| crystal | space group | method | remark | magnetic moment [Bohr magnetons per atom] |
|---|---|---|---|---|
| CsPt2S3 | R-3m | r2SCAN+rVV10 | - | 0.00 |
| layered perovskite Sr₂Nb₂O₇ | Cmc2₁, no. 36 | HSEsol | - | 0.00 |
| Y₃SiTe₂ | Immm, no. 71 | r2SCAN+rVV10 | - | 0.00 |
| inverse trirutile Cr₂WO₆ | - | r2SCAN+U | - | 0.00 |
| KBi2CuS4 | Cmc21 | DFT (r2SCAN) | - | 0.00 |
| Hf₂₀Si₁₂B | P2/m, no. 10 | DFT (r2SCAN) | - | 0.00 |
| La₂NiCu₃ | Pmm2, no. 25 | DFT (r2SCAN) | - | 0.00 |
| LiAgI₂ | P3m1, no. 156 | DFT (r2SCAN) | - | 0.00 |
| ZrTeSe | P3m1, no. 156 | r2SCAN+rVV10 | - | 0.00 |
| Th₅PSe₄ | I4/m, no. 87 | DFT (r2SCAN) | - | 0.00 |
| Ti₃S | I-4, no. 82 | DFT (r2SCAN) | - | 0.00 |
| InSiS3 | I4/m | r2SCAN+rVV10 | - | 0.00 |
| AgZn₂GaSe₄ | I-42m, no. 121 | DFT (r2SCAN) | - | 0.00 |
| In₂S₃ | R-3c, no. 167 | hybrid DFT (HSE06) | - | 0.00 |
| SnGe₃Te₄ | Pm-3m, no. 221 | r2SCAN+rVV10 | - | 0.00 |
| BiSbTeSe2 | R3m | r2SCAN+rVV10 | - | 0.00 |
| Rb₃Mg₂H₇ | I4/mmm, no. 139 | DFT (r2SCAN) | - | 0.00 |
| KPt₂S₃ | R-3m, no. 166 | DFT (r2SCAN) | - | 0.00 |
| MnNi5 | Cmmm | DFT (r2SCAN) | - | 1.17 |
| Ti₂NbSi | Cmcm, no. 63 | DFT (r2SCAN) | - | 0.00 |
| YB₂C₂ | P4/mbm, no. 127 | DFT (r2SCAN) | - | 0.00 |
| Na5Ca2Al(PO4)4 | Cc | DFT (r2SCAN) | - | 0.00 |
| MgCo₂Si | P4/mmm, no. 123 | DFT (r2SCAN) | - | 0.00 |
| Mg2Ni6B | Fm-3m | DFT (r2SCAN) | the magnetic order is undecided | 0.06 |
| Gd₂Rh₂Hg | P4/mbm, no. 127 | r2SCAN+rVV10 | the magnetic order is undecided | 0.00 |
| Cd₄Te₃Se | Pmn2₁, no. 31 | r2SCAN+rVV10 | - | 0.00 |
| NiVO₄ | C2/m, no. 12 | hybrid DFT (HSE06) | - | 0.17 |
| Sb₃O₄F | P2₁/c, no. 14 | DFT (r2SCAN) | - | 0.00 |
| LaMg₂Ni | Cmcm, no. 63 | DFT (r2SCAN) | - | 0.00 |
| CaMnGeO₄ | Pnma, no. 62 | r2SCAN+U | - | 0.00 |
| Ti₃MoGa₂ | Cmmm, no. 65 | DFT (r2SCAN) | - | 0.00 |
| TiCoPt | Cmcm, no. 63 | DFT (r2SCAN) | - | 0.00 |